DFT results

Calculations on the (10-10) surface of cinnabar HgTe (space group P3121) (14.9 Å film) with HSE06@PBE yield a calculated minimum direct band gap of 1.405 eV. In experiments on bulk HgTe (zincblende, F-43m), the band gap is 0.0 eV (298 K, zero-gap, direct). Calculations on a (001)-oriented tetragonal Ti4HfN5 surface (space group I4/m) (film thickness 6.5 Å) with DFT (PBE) yield a DOS within ~0.2 eV of EF of 0.460 states/eV per atom. Calculations on a sheet of TaSe2 with DFT (PBE) (remark: doubtful) yield a DOS within ~0.4 eV of EF of 0.646 states/eV per atom. Calculations on the (110) surface of NaAgCl2 (space group P4/mmm) (8.3 Å film) with DFT-LDA yield an ionization potential (IP) of 5.28 eV. Calculations on a (110)-oriented orthorhombic LaSO surface (space group Cmce) (film thickness 10.9 Å) with PBE+D3(BJ) (remark: doubtful: it includes the strain energy of another functional's geometry) yield a γ_surf of 1.11 J m-2. Calculations on tetragonal Cu2AuTi (space group P4/mmm) with DFT (PBEsol) yield a magnetic moment of 0.12 μB per atom. With DFT (PBEsol), we obtain for the (100) surface of GeSiO4 (space group Pmn21) (5.6 Å film) an ionization potential (IP) of 8.06 eV. Calculations on In3Ga5As8 (space group Cm) with r2SCAN meta-GGA yield a mean atomic volume of 24.8 Å³ per atom.